tetragonal Ru2VZr (P4/mmm) by PET-OMat-S (machine-learned potential) → Hill-averaged shear modulus G_H 57.17 GPa, polycrystalline Young's modulus (Hill) 156.4 GPa, elastic stiffness c11 329.7 GPa, elastic stiffness c12 112.5 GPa, elastic stiffness c13 162.3 GPa, elastic stiffness c33 242.7 GPa